First-principles data

Sr₂CaGa₂Ge₂ in Immm, No. 71, (0 1 0) facet, d_slab = 9.2 Å by r2SCAN-L → E_vac − E_F 3.32 eV
In₃SbTe₆ in P2₁/m, No. 11 by SCAN+rVV10 → calculated E_gap (HOMO-LUMO) 0.105 eV
Ga₈As₃Sb₅ in Pm, No. 6 by LDA → near-Fermi-level density of states (DOS, window half-width ≈ 0.4 eV) 0.053 states/eV per atom
Ba2In2O5 in C2/m, (001) surface, 5.9 Å film by GGA-PBEsol → ionization potential 5.10 eV
VTe2H in R3m, sheet, 3 layers by r2SCAN+D3(BJ) → electron affinity χ 4.14 eV
CaPb₂Br₆, neutral V_Pb center in a sheet, 27-atom simulation cell by N12 → calculated largest spacing between adjacent energy levels near the Fermi level 2.730 eV, calculated E_gap (HOMO-LUMO) 0.472 eV
AgCu₄F₈ in C2/m, No. 12, neutral Ag_Cu center (site 1 of 2), 26-atom simulation cell by r²SCAN → total magnetic moment per cell 6 μB, maximum spin magnetic moment on a single atom 0.737 μB
wurtzite BeO in P6₃mc, No. 186, Si_Be center, 1 out of 24 by PET-OMat-S (machine-learned potential) → energy of substitution 6.87 eV
Ag₂HgGeSSe₃ in Cm, No. 8, Sn_Ge center, 1 out of 4 by r2SCANh → calculated largest spacing between adjacent energy levels near the Fermi level 0.673 eV, calculated E_gap (HOMO-LUMO) 0.673 eV
CaLaPtSi in Pm, No. 6 by r²SCAN → bulk modulus K 68 GPa
In2Au2Sn in P-3m1, Cu substituting for Au, 1 in 12 by r2SCAN+SOC (remark: doubtful: it includes the strain energy of another functional's geometry) → energy of substitution 0.71 eV
Mn₅Si₃ in P6₃/mcm, No. 193 by r²SCAN → lattice constant a 6.676 Å, c-axis length 4.527 Å [experiment: a = 6.898, c = 4.802 Å (hexagonal D8_8)]